{"formula": "ordered Mg0.5Cd0.5In2Se4", "sg": "No. 160", "xc": "HSE12s", "calculated smallest direct gap [eV]": 0.605}
{"formula": "RuWO4", "sg": "No. 109", "xc": "hybrid DFT (HSE06)", "calculated smallest direct gap [eV]": 1.324}
{"formula": "AgIn2Bi", "sg": "No. 160", "xc": "DFT (r2SCAN)", "lattice constant a [Å]": 4.539, "lattice constant c [Å]": 18.20, "density [g/cm³]": 8.382, "mean distance to the nearest neighbour [Å]": 2.925}
{"formula": "Na2ScPSe2S2", "sg": "No. 10", "xc": "optPBE-vdW", "energy of formation [eV/atom]": -1.1}
{"formula": "SnReF6", "sg": "No. 148", "xc": "vdW-DF", "net moment [μB/atom]": 0.4}
{"formula": "Co2In3", "sg": "No. 164", "xc": "DFT-PBEsol", "density of states within about 0.2 eV of the Fermi level [states/eV per atom]": 0.933, "spin polarisation near the Fermi level [%]": -25.27, "shear modulus (Hill average) [GPa]": 55.16, "Young's modulus (Hill average) [GPa]": 142.8, "elastic constant C11 [GPa]": 182.2, "elastic constant C12 [GPa]": 91.87}
{"formula": "V4Pt5Pd", "sg": "P4/mmm", "xc": "PET-MAD-S 1.6 (machine-learned potential)", "lowest optical phonon at the zone centre (negative if imaginary) [cm⁻¹]": 42.30}
{"formula": "Hf3GeO", "sg": "Cmcm", "xc": "SevenNet-l3i5 (machine-learned potential)", "shear modulus (Hill average) [GPa]": 62.31, "Young's modulus (Hill average) [GPa]": 164.7, "Poisson's ratio (Hill average)": 0.322, "longitudinal speed of sound in a polycrystal [km/s]": 4.345, "transverse speed of sound in a polycrystal [km/s]": 2.227, "elastic Debye temperature [K]": 291.8}